Computed values

bare (110) face of molybdenum, reaction Mo(NtBu)2(NMe2)2 → Mo(NtBu)(NMe2)2* + NtBu* (Mo(NtBu)2(NMe2)2 = bis(tert-butylimido)bis(dimethylamido)molybdenum) at a full inhibitor layer of pyridine (bound by pyridine → C5H4N* + ½ H2; 4.6 per nm²), surface cell area 1.54 nm² by rev-vdW-DF2//r2SCAN+rVV10 (remark: not checked against measurements; from a constrained structure, not a true saddle; the inhibitors move aside, over an unknown barrier) => ΔE‡ relative to the separated reactants 8.45 eV, activation energy Ea referenced to the adsorbed state 9.11 eV, TS energy on the inhibited surface relative to that on the uninhibited surface, each at its best site 12.65 eV
an isolated pair of neutral F and Cs atoms, lowest electronic state found, spin-unrestricted by scalar-relativistic r2SCAN => difference between the numbers of majority- and minority-spin electrons at 0.2 Å 2, difference between the numbers of majority- and minority-spin electrons at 0.25 Å 2, difference between the numbers of majority- and minority-spin electrons at 0.3 Å 2, difference between the numbers of majority- and minority-spin electrons at 0.35 Å 2, difference between the numbers of majority- and minority-spin electrons at 0.4 Å 2, difference between the numbers of majority- and minority-spin electrons at 0.45 Å 2
ruthenium (Ru) (P63/mmc), self-supporting film (orientation (10-10), thickness 0.7 nm), 6-atomic-layer film, two Ru-terminated surfaces, each with a first interlayer distance of 0.78 Å as cleaved, 8.7 O adatoms per nm² in an ordered array on the upper one by r²SCAN (remark: magnetic here, unlike the bulk, perhaps spuriously) => relaxed interlayer distance between layers 1 and 2 from the top 0.722 Å, relaxed interlayer distance between layers 2 and 3 from the top 1.621 Å, relaxed interlayer distance between layers 3 and 4 from the top 0.711 Å
PZT 50/50 (Pb2ZrTiO6) (R3m), oxygen-site nitrogen, 9b site bonded to 1 Zr, 1 Ti and 1 Pb, average bond length 2.19 Å by HSE (remark: an unsure finite-size correction; the host's gap is unsure; not checked against measurements) => (5+/4+) CTL above the VBM 1.06 eV, (5+/4+) CTL below the CBM 2.87 eV
gaseous SF4Cl, name: chlorotetrafluorosulfur by ωB97M-V//ωB97X-D3(BJ) (remark: not checked against measurements) => VIE 10.85 eV, vertical EA 3.09 eV, anion vertical detachment energy 4.92 eV
the gas-phase dissociative ionization e⁻ + GaH(OH)2 → GaH(OH)⁺ + OH + 2 e⁻ by r2SCAN-D4//ωB97X-D3(BJ) (remark: not checked against measurements) => thermochemical threshold at 0 K 11.72 eV
bare TiN(100), ordered monolayer of the phosphonic acid C4H11O3P (R-PO(OH)2 → RPO3* + H2, R = butyl), 3.74 molecules per nm², 1 per cell by rev-vdW-DF2 (remark: this kind of calculation missed its lab check; such changes were mostly too negative) => coating-induced work function change 0.61 eV
gas-phase reaction Al(CH3CH(CH2)CH3)2(Me-amd) → Al(CH3CH(CH2)CH2)(Me-amd) + CH3CH(CH3)CH3, Me-amd: N,N'-dimethylacetamidinate by r2SCAN+rVV10//PBE0-D3(BJ) (remark: not checked against measurements) => enthalpy change for the reaction at 298 K 91.0 kJ/mol
one excess H2O in molecular or dissociated (2 OH) form in a-InGaZnO (In/Ga/Zn = 3/1/1), at a site beside a void where it rests at charge 0 as two hydroxyls, with O bonded to In at 2.15 Å, In at 2.19 Å, In at 2.23 Å, and O bonded to Ga at 2.14 Å, In at 2.25 Å, In at 2.32 Å by HSE (remark: a learned potential made the glass; not checked against measurements, and a related check on crystals missed; one site in one model) => energy difference ΔE (two hydroxyls minus intact molecule) -0.75 eV
(10-14) NiCl2, reaction Ni* + Cl* + iPrOH(g) → Ni(OiPr)* + HCl(g) at a top Ni atom (originally bonded to 5 Cl), 1.44 nm² supercell by rev-vdW-DF2//r2SCAN+rVV10 (remark: not checked against measurements) => energy of reaction for ligand uptake 0.59 eV
a-InGaZnO4 (low density, 5.24 g/cc), H atom (neighbours Ga at 1.62 Å (which has 3 O), Zn at 1.77 Å (4 O); nearest O at 2.50 and 2.60 Å) at interstitial H (charge -1; as H on metal; nearest metals Ga at 1.6 Å, Zn at 1.8 Å, Ga at 3.0 Å, Zn at 3.2 Å and Ga at 3.3 Å) by r²SCAN (remark: such values missed their lab check, which had only other elements; a learned potential made the glass; usually not the lowest form at this charge) => nuclear quadrupole coupling constant C_Q of ²H 0.069 MHz, ηQ 0.39
acac adsorbed on Al-terminated θ-CuAl2(001), acac: acetylacetonate by RPBE//rev-vdW-DF2 (remark: the same calculation in rev-vdW-DF2 missed its lab check; the surface itself rearranges) => formation energy relative to CH4(g), H2O(g) and H2(g) 4.67 eV